Simulation summary

* gas-phase reaction GeH3(NHMe) → GeH2 + MeNH2: ωB97M(2)//PBE0-D3(BJ) (remark: not checked against measurements) enthalpy of activation, ΔH‡, at T = 298 K for one step 231.9 kJ mol⁻¹
* aqueous ligand substitution [Sb(OH)4]⁻ + H4SiO4 → [Sb(H2SiO4)(OH)2(H2O)]⁻ + H2O, ligand, in any protonation state: silicate: PBE0-D3(BJ)/SMD//B3LYP-D4 with 12 explicit outer waters (remark: not checked against measurements, and ωB97M-V/SMD's mean absolute error on binding constants is 1.8 log units) log10 equilibrium constant (25 °C) 4.3